DFT results

Q: What does r2SCAN meta-GGA give for ordered MgNi$_5$As$_{1.5}$P$_{0.5}$ (C2, #5) (under biaxial strain of +1.5% in the (010) plane)?
A: The average volume per atom is 13 Å^3/atom.

Task: estimate the PET-MAD-S 1.6 (machine-learned potential) result for HfPo (F-43m, #216).
Answer: formation enthalpy 0.7 eV per atom

Task: estimate the mTASK result for CuFeBr2I2 (P1) (+2% biaxial strain in the (010) plane).
Answer: maximum site-projected spin moment 3.948 μB

Task: estimate the rev-vdW-DF2 result for Pb2HgS2Br2 (C2/m).
Answer: formation enthalpy -0.7 eV per atom